First-principles data

A (100) slab of monoclinic Zn3Cu2Sc2 (space group C2/m) (8.3 Å thick film) was studied in DFT-HSE06, where its theoretical electronic band gap equals 0.00 eV. Within DFT-HSE06, orthorhombic IrTaSi (space group Pnma) is found to have a density of states within about 0.4 eV of the Fermi energy of 0.178 states/eV per atom. Os substituting for Ru in V2Ru (space group I4/mmm) (1 in 9) was studied in MACE-MPA-0 (machine-learned potential), where its energy of substitution equals -0.15 eV. A (110) slab of tetragonal In2GeS (space group I-42d) (6.3 Å thick film) was studied in sX-LDA, where its theoretical electronic band gap equals 0.64 eV. Within PBEsol+DMFT, a (11-20) slab of rhombohedral FeLa (space group R-3m) (3.9 Å thick film) is found to have a largest screened d-shell local moment in the paramagnetic phase of 0.669 μ_B and a maximum instantaneous local moment of a d shell of 1.932 μ_B. Germanium replacing carbon (site 7 of 7) in rhombohedral TaSi6C7 (space group R3m) (Ge doping level: 14.3%) was studied in DFT-HSE06, where its density of states within about 0.4 eV of the Fermi energy equals 0.144 states/eV per atom. rhombohedral Fe2BaP2O8 (space group R-3) was studied in MACE-MPA-0 (machine-learned potential), where its isotropic shear modulus μ (Hill approximation) equals 26.76 GPa, its isotropic Young's modulus in the Voigt–Reuss–Hill (VRH) scheme equals 71.37 GPa, its c11 equals 154.5 GPa, its c12 equals 73.83 GPa, its c13 equals 42.76 GPa and its c33 equals 74.62 GPa. Within DFT-PBEsol, YScPd2 (space group Immm) is found to have a lattice constant a of 4.768 Å, a b-axis lattice constant of 4.774 Å, a unit cell dimension c of 6.727 Å, a density of 7.520 g/cm^3, an average nearest-neighbor distance ⟨dNN⟩ of 2.917 Å and an average distance d_avg from Y to the 8 nearest atoms of 2.919 Å. Within DFT-r2SCAN, a (101) slab of tetragonal K2SCl4Br2 (space group I4/m) (22.7 Å thick film) is found to have a theoretical electronic band gap of 1.97 eV. Within DFT-r2SCAN, rhombohedral Cu2Ag7 (space group R-3) (remark: doubtful) is found to have a density of states within about 0.4 eV of the Fermi energy of 0.234 states/eV per atom. A (100) slab of tetragonal SnPd6Te2 (space group I4mm) (8.0 Å thick film) was studied in HSE12s, where its electron work function equals 4.71 eV. Within DFT-HSE06, a (10-11) slab of α2-trititanium aluminide (16.8 Å thick film) is found to have an electron work function of 3.93 eV.